Calculated properties

Compound & Theory & Remark & Minimum energy thermochemically required for the reaction at 0 K [eV] \\
\hline
gas-phase dissociative ionization e⁻ + Hf(NMe2)4 → Hf(NMe2)3⁺ + NMe2 + 2 e⁻ & PBE0-D3(BJ)//ωB97X-D3(BJ) & not checked against measurements & 9.19 \\
the gas-phase dissociative ionization e⁻ + AlMe2(OiPr) → AlMe(OiPr) + CH3⁺ + 2 e⁻ & PBE0-D3(BJ)//ωB97X-D3(BJ) & not checked against measurements & 13.37 \\
electron-impact fragmentation of RuCl4 gas into the cation RuCl3⁺ and the atomic anion Cl⁻ & CCSD(T)//ωB97X-D3(BJ) & not checked against measurements; a ground state's spin is unsure & 8.39 \\
dissociative (e,2e) reaction of gas-phase TeO$_{2}$F$_{2}$ leading to neutral TeO$_{2}$F and the F⁺ ion & r²SCAN-D4//ωB97X-D3(BJ) & not checked against measurements & 20.92 \\
gas-phase dissociative electron attachment e⁻ + Zr(CH2SiMe3)Cl3 → Zr(CH2SiMe3)Cl2 + Cl⁻ & B2GP-PLYP-D3(BJ)//ωB97X-D3(BJ) & not checked against measurements & 1.67 \\
gas-phase ion-pair formation e⁻ + TaF4(SMe) → TaF3(SMe)⁺ + F⁻ + e⁻ & PBE0-D3(BJ)//ωB97X-D3(BJ) & not checked against measurements & 9.54 \\
gas-phase dissociative ionization e⁻ + AlMe3(NHMe2) → AlMe3 + HNMe2⁺ + 2 e⁻ & r²SCAN-D4//ωB97X-D3(BJ) & not checked against measurements & 9.13 \\
gas-phase dissociative electron attachment e⁻ + SnCl3(NHtBu) → SnCl2(NHtBu) + Cl⁻ & PBE0-D3(BJ)//ωB97X-D3(BJ) & not checked against measurements & -0.04 \\